{"formula": "SnIrHf", "sg": "F-43m", "xc": "DFT-LDA", "minimum optical phonon frequency ω_min at the Γ point (imaginary modes negative) [cm-1]": 145.4}